DFT results

LAK on r²SCAN geometries gives an O atom (bonded to 1 In and 2 Ga at 1.85 to 2.18 Å) in amorphous InGaZnO4 of low density (5.24 g/cm³) (defect-free, quenched sample 3) (remark: such values missed their lab check; a learned potential made the glass) a quadrupole coupling C_Q of ¹⁷O of 4.05 MHz. LAK on r²SCAN geometries predicts that an O atom (bonded to 1 Ga and 2 Zn; 3.40 Å from the defect) at an O vacancy (charge 0; the missing O was bonded to 2 In and 1 Ga; nearest metals In at 2.0 Å, In at 2.4 Å, Ga at 2.6 Å, Zn at 3.1 Å and In at 3.8 Å) in amorphous In-Ga-Zn oxide (In:Ga:Zn = 1:1:2) (remark: such values missed their lab check; a learned potential made the glass) has a quadrupole coupling C_Q of ¹⁷O of 4.02 MHz.